Task: estimate the rSCAN result for trigonal In3NSb2 in P3m1 (fixed In3NAs2 cell).
Answer: DOS near EF (about ±0.2 eV) 0.172 states/eV per atom